Simulation summary

Q: What does r2SCAN+rVV10 give for La3GeN (Pm-3m)?
A: The formation energy is -1.07 eV per atom.

Task: estimate the r2SCAN+rVV10, for one domain at 0 K result for CuZn2GaTe4 (I-42m).
Answer: absolute c-axis piezoelectric strain coefficient d33 0.0 pC/N

Task: estimate the r2SCAN meta-GGA result for WMoB (Fmmm).
Answer: atomic volume 12.2 Å3/atom

Task: estimate the r2SCAN meta-GGA result for the Sc3S2 (01-18) surface (R-3m).
Answer: γ_surf 0.97 J/m^2

Task: estimate the DFT (PBEsol) result for BaLa2O2 (I4/mmm) (remark: the magnetic order is undecided).
Answer: magnetic moment 0.26 μ_B/atom

Q: What does r2SCANh give for Al8SbAs7 (F-43m)?
A: The computed band gap is 1.81 eV.

Task: estimate the HSE06 hybrid DFT result for Ca4MnO5 (R-3m).
Answer: computed band gap 4.26 eV

Task: estimate the a fit to the RPA's screening (on r2SCAN's bands) result for ZnAlON (Pmc21).
Answer: screening parameter μ 1.41 Å⁻¹

Task: estimate the r2SCAN+rVV10 result for MgMnGa4Se8 (P-4).
Answer: magnetic moment 0.00 μ_B/atom

Q: What does G0W0 from r2SCAN give for BaIn (Cmcm) (start: r²SCAN)?
A: The G0W0 electron lifetime at 2 eV is 3.28 fs, the electron IMFP at 2 eV (G0W0) is 1.7 nm, the hot-hole lifetime at 2 eV (G0W0) is 1.3 fs, the G0W0 hole inelastic mean free path at 2 eV is 0.6 nm and the electron IMFP at 5 eV (G0W0) is 0.6 nm.

Q: What does HSE06 with independent particles, at long wavelengths give for Cd4BeTe5 (I-4) (wavelength: 867)?
A: The HSE06 independent-particle refractive index in the long-wavelength limit is 2.61 and the Δn(ω→0) (IPA on HSE06 bands) is 0.013.

Q: What does HSE06 hybrid DFT give for Mg3WO6 (R-3)?
A: The atomic volume is 10.9 Å3/atom.

Q: What does r2SCAN meta-GGA give for Ta2NiAs (P2_1/m)?
A: The volumetric mass density is 13.59 g/cm^3, the cohesive energy per atom is 6.28 eV per atom and the electronic density of states at the Fermi level N(EF) is 0.47 per eV per atom.

Task: estimate the r2SCAN+rVV10, harmonic result for Pa3Au4Zn2 (C2/m).
Answer: RMS displacement of Zn along one axis at 298 K (r2SCAN) 0.108 Å

Task: estimate the r2SCAN meta-GGA result for the Sc5O (111) surface (C2/c).
Answer: γ_surf 1.28 J/m^2

Task: estimate the Boltzmann equation in r2SCAN result for scheelite-type hafnium germanate.
Answer: wave-like tunneling fraction of the lattice thermal conductivity at 300 K from the Boltzmann transport equation with r2SCAN 2.99 %, anisotropy factor κ_lat(max)/κ_lat(min) at T = 300 K from the BTE with the r2SCAN meta-GGA 1.42, minimum principal component of κph(300 K) from the BTE at the r²SCAN level 9.72 W/m-K, mode-averaged phonon linewidth normalized by frequency at 300 K with the r2SCAN meta-GGA 1.1 % and r2SCAN direction-averaged lattice thermal conductivity κL at 300 K 12.46 W/m-K

Q: What does r2SCAN meta-GGA give for the MnGa4 (411) surface (Im-3m)?
A: The γ_surf is 1.24 J/m^2.

Task: estimate the r2SCAN+U, quasi-harmonic to first order result for MgV4O10 (P-1).
Answer: αV/3 (300 K, r2SCAN+U) 8.0 ppm/K, average linear CTE (300–1000 K, r2SCAN+U) 9.5 ppm/K, r2SCAN+U Grüneisen parameter γ at 300 K 0.67 and r2SCAN+U thermal pressure coefficient at 300 K 1.63 MPa/K

Q: What does DFT (PBEsol) give for Pd4Au3 (R-3m)?
A: The volumetric mass density is 15.44 g/cm^3, the formation energy with respect to competing phases is 73 meV/atom and the electronic density of states at the Fermi level N(EF) is 1.32 per eV per atom.

Task: estimate the r2SCAN meta-GGA result for Rb4HfO4 (P-1).
Answer: modulus of rigidity 13 GPa and Young's modulus of elasticity 35 GPa

Task: estimate the r2SCAN with independent particles and HSE06's gap, at long wavelengths result for CuHgInTe3 (C2221).
Answer: zero-frequency birefringence at the independent-particle level 0.055 and independent-particle refractive index in the long-wavelength limit 3.25

Q: What does r2SCAN meta-GGA give for the CaZn2O3 (010) surface (Cmc2_1)?
A: The γ_surf is 0.99 J/m^2.

Q: What does r2SCAN meta-GGA give for YCuAs2 (P4/nmm)?
A: The formation energy is -0.93 eV per atom.

Task: estimate the rev-vdW-DF2 result for Pr5Bi4Te (I4/m).
Answer: volumetric mass density 8.12 g/cm^3, formation energy with respect to competing phases 0 meV/atom and electronic density of states at the Fermi level N(EF) 0.26 per eV per atom